Calculated properties

AgPtSr2 (P4/mmm); r²SCAN; bulk resistivity times mean free path along the axis where the product is largest: 16.0 ×10⁻¹⁶ Ω m²